Computed values

Formula  Space group  System  Theory  E_vac − E_F [eV]
In2Te  Cmcm  (100) surface, 4.3 Å film  HSE  4.5